First-principles data

When an H atom (neighbours Zn at 1.57 Å (which has 2 O), In at 2.26 Å (5 O); nearest O at 2.68 and 2.80 Å) at an O vacancy holding two H (charge 0; as two H on metals; the missing O was bonded to 1 In, 1 Ga and 1 Zn; nearest metals Ga at 1.7 Å, Zn at 1.8 Å, In at 2.7 Å, Zn at 2.8 Å and In at 3.5 Å) in InGaZnO4 (amorphous, low density, 5.24 g/cm³) is calculated with HSE06 on r2SCAN geometries (remark: such values missed their lab check, which had only other elements; a learned potential made the glass), the quadrupole coupling C_Q of ²H is 0.076 MHz and the field-gradient asymmetry η is 0.09.